Computed values

Formula; Symmetry; Case; Functional; Remark; Work function [eV]
Co; Fm-3m; free-standing 0.8 nm thick (111) film, 4 atomic layers; RPBE on rescaled PBEsol geometries; this method missed its lab check on elements' work functions; 4.78